{"compound": "InGaZnO₄ in the amorphous phase", "system": "H atom (neighbours Zn at 1.75 Å (which has 3 O), In at 2.13 Å (5 O); nearest O at 2.59 and 2.70 Å; H at 1.91 Å) at an O vacancy holding two H (charge +1; as two H on metals; the missing O was bonded to 3 In and 1 Zn; nearest metals Zn at 1.7 Å, In at 2.3 Å, In at 2.3 Å, In at 2.5 Å and Zn at 3.0 Å)", "method": "r2SCAN meta-GGA", "remark": "a learned potential made the glass; the structure isn't a minimum in HSE06; this form is never the stable one in HSE06", "l = 0 component of the spin population in the atom's PAW augmentation sphere [electrons]": 0.136}
{"compound": "Si(111) terminated with one H per outermost Si atom", "system": "etch step (*Si)2SiCl2 + Cl(g) → (*Si)SiCl3 + *Si• (Cl• breaking the Si-Si back bond; once the site has reacted with 1 HCl), cell area 1.15 nm²", "method": "r²SCAN+rVV10", "remark": "this method missed its lab check on barriers; no saddle was found; semilocal DFT tends to lower or remove radicals' barriers; the path was followed in a higher electronic state", "Ea from the initial state of the path [eV]": 0.00}
{"compound": "Si on Al's site in a stack of amorphous Al₂O₃ between W(110) electrodes with 6.2 more O per nm²", "system": "amorphous Al₂O₃ region, 3.1 Å away from the last atomic plane of the electrode at interface 1, bonded to 4×O, 8.8×10¹³ cm⁻²", "method": "LAK", "remark": "one site in one model; not checked against measurements", "formation energy at the electrode's Fermi level (against Si and fcc Al) [eV]": 1.42}
{"compound": "amorphous Si₃N₄ with 4.3 NH₂ and 4.3 NH per 100 Å² of surface", "system": "reaction N-H* + AlEt3 → N-AlEt2* + C2H6 (AlEt3 = triethylaluminium), supercell area of 1.16 nm²", "method": "rev-vdW-DF2//r²SCAN+rVV10", "remark": "not checked against measurements; its edge-sharing tetrahedra may be unusually reactive; one patch of a glass that a learned potential made; the slab has a lower form", "energy of the adsorbed products relative to the separated reactants [eV]": -1.74, "ΔEr for non-interacting reactants going to non-interacting products [eV]": -1.54, "energy of the separated products relative to the separated reactants, with surface annealing [eV]": -2.26, "energy of desorption of the volatile product [eV]": 0.20}
{"compound": "HfO2", "space_group": "Pca21", "system": "interstitial Co", "method": "DD-RSH-CAM", "remark": "this charge state isn't settled", "nearest-neighbour Co–O distance, charge state -1 [angstrom]": 2.07}
{"compound": "gaseous Ti(C13H14Si)(NMe2)2 (C13H14Si has SMILES c1c[cH-]c([Si]2(c3cc[cH-]c3)CCC2)c1)", "system": "from the crystal with space group P-1, 2 formula units per primitive cell, hypothetical packing copied from the Zr analogue", "method": "rev-vdW-DF2", "permanent electric dipole moment (μ) [D]": 0.52, "average Ti-N bond distance [angstrom]": 1.982, "average Ti-C bond distance [angstrom]": 2.484}
{"compound": "an O vacancy in amorphous In-Zn oxide (In:Zn = 1:3)", "system": "153-atom sample no. 3", "method": "HSE06 (relaxed in HSE06)", "remark": "a learned potential made the glass; not checked against measurements; the highest saddle's energy is only estimated", "long-range migration enthalpy Em from the ground-state site, q = +2 [eV]": 1.66}
{"compound": "P in place of one Al atom 5.4 Å below the Al-terminated Al3Ti(110) surface", "method": "rev-vdW-DF2", "P z-coordinate relative to the top atoms of the clean slab (positive towards vacuum) [angstrom]": -5.37, "off-centre displacement of the phosphorus atom [angstrom]": 0.02, "shortest P–Al distance [angstrom]": 2.67, "shortest P–Ti distance [angstrom]": 2.76, "P Bader charge [e]": -1.69, "largest atomic displacement in the host lattice [angstrom]": 0.10}
{"compound": "the second transition state in the aqueous cleavage of the Si-O bond of Si(OH)2-O in the ring Si(OH)2O(SiH2O)2 (a cluster model of strained SiO2) by water (helped by H3PO4)", "system": "3 further explicit waters, etchant at 1 mol/L, associative path; at this point: H transfer", "method": "B3LYP-D4/C-PCM", "Si–O(leaving group) distance [angstrom]": 1.660, "imaginary-mode frequency νi (magnitude) [1/cm]": 438}
{"compound": "wurtzite AlN doped with 50% Y on the cation sites", "system": "fully relaxed, single Al₂₄Y₂₄N₄₈ SQS, single domain", "method": "r2SCAN meta-GGA", "remark": "not checked against measurements", "e33 [C m⁻²]": 2.56, "e31 [C m⁻²]": -0.76, "e15 [C m⁻²]": -0.27, "effective e31 of a clamped film [C m⁻²]": -2.43}
{"compound": "Cu cluster with 2 atoms on Co(0001)", "system": "minimum-energy configuration found, non-reacted with the surface", "method": "r²SCAN+rVV10", "remark": "this method missed its lab check", "per-atom dissociation energy of the supported cluster into isolated adatoms [eV]": 0.11, "energy cost of splitting off one atom as an isolated adatom [eV]": 0.22, "ΔE per atom relative to bulk metal [eV]": 0.65, "cohesive energy per atom of the adsorbed cluster, including its bonding to the surface, vs. free atoms (positive = bound) [eV]": 3.49}
{"compound": "c-CCCH(O)CHCHCH/Mo(110)", "method": "optB88-vdW//rev-vdW-DF2", "remark": "the same calculation in rev-vdW-DF2 missed its lab check", "formation energy relative to H₂O(g), CH₄(g) and H₂(g) [eV]": 4.97}
{"compound": "dried amorphous SiO₂ substrate with exposed, strained silicon sites and 1.4 × 10¹⁴ free OH groups per cm²", "system": "O atom (in C2F3O2; bonded to C) of reacted CF3COOH (split into C2F3O2 (on Si) and H (on O)), adsorption density 0.69 nm⁻²", "method": "PBEsol ΔSCF on r²SCAN+rVV10 geometries", "remark": "its lab check passed, but had no case like this; one small patch, and a learned potential made the glass; the surface is metastable, as it has a lower form; other products may be lower", "O 1s BE (vs. E_vac of the adsorbate-free surface, one-point calibration to experiment) [eV]": 538.81, "O 1s binding energy shift relative to the substrate peak [eV]": 0.63}
{"compound": "amorphous In-Ga-Zn oxide (In:Ga:Zn = 3:1:2)", "system": "O atom (neighbours Ga at 1.82 Å (which has 4 O), In at 2.13 Å (5 O), In at 2.17 Å (6 O); 2.49 Å from the defect) at interstitial H (charge -1; as H on metal; nearest metals Ga at 1.7 Å, In at 1.9 Å, Zn at 2.2 Å, Ga at 3.0 Å and In at 3.4 Å)", "method": "r²SCAN ΔSCF", "remark": "not checked against measurements; a learned potential made the glass; the structure isn't a minimum in HSE06; usually not the lowest form at this charge; without the cell's charged background, about 0.2 eV higher per unit of positive charge", "O 1s XPS binding energy shift vs. the mean over O atoms in the defect-free film [eV]": -0.53}
{"compound": "gas-phase reaction AlBrCl2 → AlBrCl + Cl", "method": "PBE0-D3(BJ)", "remark": "not checked against measurements", "reaction enthalpy at 298 K [kJ mol⁻¹]": 465.2, "ΔS_reaction (T = 298 K, P = 1 bar) [J/(mol K)]": 138}
{"compound": "cubic BAs", "space_group": "F-43m", "system": "interstitial Al, charge +1, no free-carrier scattering, 1e20 defects/cm³", "method": "r²SCAN + T-matrix and Boltzmann transport", "remark": "this method missed its lab check on dopants that give free carriers; rough, as its electronic state depends on the k-points", "κ_lat at room temperature with defect-induced IFC changes alone (defect mass set to zero) [W/(m·K)]": 132}
{"compound": "CO substituting for Te in freestanding monolayer 2H-MoTe₂", "method": "rev-vdW-DF2", "remark": "such values missed their lab check", "(+/0) thermodynamic transition level above the valence band edge [eV]": -0.17, "(+/0) thermodynamic transition level below the conduction band edge [eV]": 1.28, "CTL (+1/0) w.r.t. vacuum [eV]": -5.25, "(0/−) thermodynamic transition level above the valence band edge [eV]": 0.92, "(0/−) thermodynamic transition level below the conduction band edge [eV]": 0.19, "CTL (0/-1) w.r.t. vacuum [eV]": -4.16}
{"compound": "the reaction MoONCl3* → MoOCl3* + N* on Mo/N-terminated β-Mo2N(001)", "method": "harmonic transition-state theory on rev-vdW-DF2", "remark": "this method missed its lab check on barriers; the saddle has no imaginary mode on a rigid slab; the program warned about an electronic state", "log10 of the forward rate coefficient in s⁻¹ at 200 °C": -4.6, "log10 of the forward rate coefficient in s⁻¹ at 300 °C": -1.6, "log10 of the forward rate coefficient in s⁻¹ at 400 °C": 0.5, "log10 of the backward rate constant in site⁻¹ s⁻¹ at 300 °C and unit coverages": -13.9}
{"compound": "an isolated pair of neutral Zn and Re atoms", "system": "lowest electronic state found, relative to the separate atoms", "method": "scalar-relativistic MP2", "remark": "not checked against measurements; lacks spin-orbit coupling, which matters here", "energy relative to the separated atoms at R = 2 Å [eV]": 2.778, "energy relative to the separated atoms at R = 2.2 Å [eV]": 1.393, "energy relative to the separated atoms at R = 2.4 Å [eV]": 0.688, "energy relative to the separated atoms at R = 2.6 Å [eV]": 0.292}
{"compound": "6-atom aluminum nucleus on the surface of monolayer MoS₂", "system": "prior to any reaction with the substrate", "method": "HSE06+D3(BJ)//r²SCAN+rVV10", "remark": "the same calculation in r2SCAN+rVV10 missed its lab check; a larger cell may hold a lower, longer shape", "energy of the heaped or upright form less the flat-lying form [eV]": -0.36}
{"compound": "Ni-doped polar orthorhombic HfO₂ (Pca2₁) with Ni on 3.12% of cation sites and charge-compensating vacancies on 1.56% of O sites", "system": "fully relaxed, one Hf₃₁NiO₆₃ SQS, uniform shift-across (SA) switching path through Pbcm, O passing through the cation planes", "method": "r2SCAN meta-GGA", "remark": "the same calculation in r2SCAN+rVV10 missed its lab check; real films switch at far lower fields", "ideal coercive field from the steepest point of the switching energy profile, forward [MV/cm]": 17.9, "ideal coercive field from the steepest point of the switching energy profile, backward [MV/cm]": 17.9}
{"compound": "methyl-terminated OSG (SiCOH) with Me/Si = 1.0 (Si₂₂C₂₂O₃₃H₆₆ cell)", "system": "reaction Si-CH3 + H2 → Si-H + CH4 of one molecule with one Si-CH3 bond, at a typical Si–C linkage of 1.84 Å, target Si bonded to 3 O and 1 C, leaving C to 3 H and 1 Si, with Si–C–X angles of 110°, 111° and 113°", "method": "r²SCAN on r²SCAN+rVV10 geometries", "remark": "barely checked against measurements; the glass is a bond-switching model; other bonds change too; probably about 0.2 eV too low, to judge by coupled cluster on molecules", "transition state energy ETS (referenced to the free gas and pristine glass) [eV]": 3.13, "ETS − E(lowest state of the molecule beside the bond) [eV]": 3.07}
{"compound": "rutile (TiO₂)", "system": "Cu_Ti defect, charge -2, spin 1/2, about C2h symmetry, nucleus: O with 2 Ti at 1.82 to 1.91 Å and 1 Cu at 2.10 Å, 2.1 Å from the atom with the most spin, mean of 2 alike", "method": "PBEsol on HSE06 geometries", "¹⁷O isotropic hyperfine coupling constant [MHz]": -18.0, "A_dip(¹⁷O) (A∥ = A_iso + 2A_dip) [MHz]": -11.0, "¹⁷O quadrupole coupling constant [MHz]": -2.45, "spin density integrated over the atom's Voronoi cell [electrons]": 0.067}
{"compound": "the gas-phase dissociative electron attachment e⁻ + Hf(NH2)2(NMe2)2 → Hf(NH2)(NMe2)2⁻ + NH2", "method": "B2GP-PLYP-D3(BJ)//ωB97X-D3(BJ)", "remark": "not checked against measurements", "Eth (thermochemical, 0 K) [eV]": 4.34}